DFT results

Crystal; Symmetry; Theory; E_form [eV per atom]
La3Ga3Cr2O12; Ia-3d; r2SCAN+U; -2.9
Ni5Cu2Be5Zn2; P4/mmm; r2SCAN; -0.3